Computed values

PET-MAD-S 1.6 (machine-learned potential) predicts that TiSi2C3 (P3m1) (at 15 GPa) has a volume of 10.1 A^3/atom. GGA-PBE predicts that Cd2SeS (P-4m2) has a volume of 27.9 A^3/atom. GGA-PBE gives GaAs (-1% uniaxial strain along [111]) a ΔE vs. the undeformed cell of 0.891 meV per atom and a uniaxial stress (tension positive) of -1.189 GPa. GGA-PBE gives ordered In0.25Al0.75Sb (Amm2) (+1% uniaxial strain along [001]) a lattice constant a of 4.462 Å, a b lattice parameter of 8.929 Å, a c-axis length of 12.76 Å, a mass per unit volume of 4.459 g/cm3, an average nearest-neighbour interatomic distance of 2.719 Å and a shortest Sb–X distance (X in the first shell) of 2.684 Å.